amorphous InGaZnO4 (a-InGaZnO4), O atom (bonded to 3 In and 1 Ga; 3.25 Å from the defect) at an O vacancy holding one H (charge -1; as H on metal; the missing O was bonded to 1 In, 2 Ga and 1 Zn; nearest metals Zn at 1.8 Å, Ga at 2.2 Å, Ga at 2.4 Å, In at 2.5 Å and Ga at 2.9 Å) by r2SCAN (remark: such values missed their lab check; a learned potential made the glass; it may ionize in a larger cell; metals trap two of the electrons, and in HSE06 such forms are almost never as stable as charge +1; includes a lasting rearrangement of the glass) => NQCC C_Q for ¹⁷O 3.61 MHz, quadrupolar asymmetry 0.76